Computed values

Ir/Ni₁/Co₂/Ir₁/Au₁ multilayer under −1% strain
functional: DFT-PBEsol
E_strain (magnet + cap): 1.98 J m-2

Co₂/Re₁/Zn₁ trilayer on Rh (Zn₁ on top)
functional: DFT-PBEsol
E_strain (magnet + cap): 1.19 J m-2